First-principles data

| Formula | Case | Method | Remark | Quadrupole coupling C_Q of ¹⁷O [MHz] | Field-gradient asymmetry η |
|---|---|---|---|---|---|
| a-InGaZnO$_{4}$ obtained at a quenching rate of 3 K ps⁻¹ | O atom (bonded to 2 In and 2 Zn; 2.95 Å from the defect) at interstitial H (charge +1; as a hydroxyl; nearest metals Zn at 2.4 Å, Zn at 2.4 Å, In at 2.6 Å, Zn at 2.7 Å and In at 2.9 Å) | DFT-r2SCAN | such values missed their lab check; a learned potential made the glass | 2.76 | 0.48 |